First-principles data

crystal & space group & case & theory & remark & result \\
\hline
trigonal InPdU & P31m & neutral indium vacancy defect (VIn), 27-atom simulation cell, with respect to the elemental phases & rVV10 & doubtful: it includes the strain energy of another functional's geometry & E$_f$ 1.92 eV \\
tetragonal In$_2$Ni$_6$C & P4/mmm & neutral nickel vacancy defect (VNi) (12-fold site), 36-atom simulation cell & HSE06 & - & mean density of states in a window of roughly ±0.4 eV centred on E$_F$ 0.416 states/eV per atom \\
orthorhombic AlAg$_2$Au$_5$(100) slab & Pbam & thickness t = 5.6 Å & MGGAC & - & work function Φ 4.46 eV \\
monoclinic In$_2$Ni$_2$Ca & C2/m & - & r²SCAN & - & E$_{form}$ -0.29 eV atom⁻¹ \\
orthorhombic CoTiSr$_4$O$_8$ & Cmmm & neutral oxygen vacancy defect (VO) (next to 1 Co), 28-atom simulation cell & HSE06 & doubtful: the run may have ended in a false, metastable or unconverged electronic or spin state & calculated largest eigenvalue gap in the neighborhood of the Fermi level 2.577 eV; calculated energy gap between occupied and unoccupied states 2.577 eV; total magnetization of the cell 2 μ_B; largest local magnetic moment (spin contribution) 1.657 μ_B \\
trigonal Cu$_7$Ni$_2$(10$\bar{1}$0) slab & P$\bar{3}$1m & thickness t = 3.7 Å & PBEsol & - & work function Φ 4.50 eV \\
stillwellite-type LaBSiO$_5$ & P3$_1$ & neutral copper interstitial (Cu$_{i}$), 24-atom simulation cell & HSE06 & doubtful: the result may have an error that comes from the set-up or the analysis & largest local magnetic moment (spin contribution) 0.085 μ_B \\
Hf5Si3 & P63/mcm & Ga substituting for Si, 1 in 12 & PET-MAD-S 1.6 (machine-learned potential) & - & substitutional energy 0.73 eV \\
tetragonal GaZr$_4$Si & I422 & - & PET-MAD-S 1.6 (machine-learned potential) & - & E$_{form}$ -0.69 eV atom⁻¹ \\
Cu2Ni3Ge2 & R-3m & - & PBEsol & - & wavenumber of the lowest-lying optical phonon at the Brillouin zone centre (negative if imaginary) 90.52 1/cm \\
LaNiCuSi2 & - & (100) film, about 8 Å thick (on the ordered crystal's own axes), with Ag for the outermost Cu & HISS+SOC & - & calculated bandgap 0.00 eV \\
SrRh2As2 & I4/mmm & - & HSE06 & - & calculated bandgap 0.00 eV \\
cubic AlCuCoTa(110) slab & F$\bar{4}$3m & thickness t = 6.3 Å & r2SCAN+rVV10 & - & work function Φ 4.70 eV \\
orthorhombic GaMnSr$_2$O$_5$ & Ima2 & neutral gallium self-interstitial (Ga$_{i}$), 36-atom simulation cell, with respect to the elemental phases & HSE06 & doubtful: it includes the strain energy of another functional's geometry & E$_f$ 2.40 eV \\
Ti4C3Bi & R-3m & neutral Bi vacancy, 32-atom cell & HSEsol & doubtful: the average over energy may be far from the value at the Fermi level itself, and can even change the other way & mean density of states in a window of roughly ±0.4 eV centred on E$_F$ 0.416 states/eV per atom \\
Zr2NbPt9 & P4/mmm & neutral Nb-on-Zr antisite, 24-atom cell, from the pure elements & LDA & doubtful: it includes the strain energy of another functional's geometry & E$_f$ 2.28 eV \\